First-principles data

According to PBE0-D3(BJ)//ωB97X-D3(BJ), O atom loss from gaseous POCl2 to form PCl2 (remark: not checked against measurements) has a BDE(0 K) of 4.77 eV.
According to HISS, interstitial F in amorphous In-Ga-Zn oxide (In:Ga:Zn = 1:3:6) (at a site where it rests at charge -1 as a fluoride ion, with F bonded to Zn at 2.07 Å, Ga at 2.17 Å, In at 2.26 Å, Zn at 2.27 Å, Fermi level at the conduction band minimum, against ½F2) (remark: a learned potential made the glass; not checked against measurements; one site in one model) has an energy required to form the defect in charge state -1 of -3.83 eV.
At the LC-ωPBE-D3(BJ)/SMD//B3LYP-D4 level, the wet-etch step in which aqueous F⁻ together with NH4⁺ breaks the Si-O bond of Si(OSiH3)F2-OSiH3 (cluster model for SiO2) (microsolvated by 3 additional H2O, c(preassociated etchant) = 1 mol/L, associative path) (remark: this method missed its lab check) shows a free energy ΔG of the fourth reaction intermediate referenced to infinitely separated reactants (adduct, 25 °C) of 36.1 kJ/mol and a ΔG of the product complex vs. separated reactants (25 °C) of 4.6 kJ/mol.
According to CCSD(T)//ωB97X-D3(BJ), the gas-phase reaction e + WFCl → WF + Cl⁺ + 2e (remark: not checked against measurements; includes a large, rough spin-orbit shift; a ground state's spin is unsure) has a thermochemical onset at 0 K of 17.72 eV.
According to r2SCAN + Boltzmann transport with a constant mean free path, AlHfAu2 (Fm-3m, No. 225) (r2SCAN-relaxed structure) (remark: this method missed its lab check; the lattice has imaginary phonons at 295 K in one or more functionals) has an apparent Hall density at T = 295 K based on the magnitude of the average RH of 1.71 ×10²² cm⁻³ and a Hall mobility per nm of mean free path at 295 K of 2.68 cm2/V·s.
According to r2SCAN+rVV10, the etch step *ReF5 + *F → ReF6(g) (the Re is an adatom, and takes F from the terrace) on Re(0001) with 8.6 F per nm² on its terrace (1.05 nm² cell) (remark: the open-shell product is less sure) has a ZPE correction to ΔEr to the separated products of 0.00 eV.
At the r2SCAN+rVV10 level, the reaction Ru(EtCp)2 → C14H17Ru* + H* (by C-H scission; Ru(EtCp)2 = bis(ethylcyclopentadienyl)ruthenium) at a full inhibitor layer of butylamine (bound by BuNH2 → C4H10N* + ½ H2; 2.5 per nm²), less one molecule per cell, on clean Ru(0001) (1.57 nm² supercell) (remark: not checked against measurements; a higher saddle may lie on the way; an unconfirmed saddle; the inhibitors move aside, over an unknown barrier) shows a transition-state energy relative to the separated reactants of -1.33 eV, an activation energy Ea referenced to the adsorbed state of 0.24 eV and a ΔETS = ETS(with inhibitor) − ETS(without inhibitor), best site on each surface of 0.96 eV.
At the PBE0-D3(BJ)//ωB97X-D3(BJ) level, the gas-phase ion-pair formation e⁻ + La(tBu)Cl2 → LaCl2⁻ + tBu⁺ + e⁻ (remark: not checked against measurements) shows a thermochemical onset at 0 K of 8.02 eV.